Computed values

Q: What does PBEsol+U give for NaCu2PSe3S [Cm]?
A: The conduction-band effective mass is 0.19 m_e.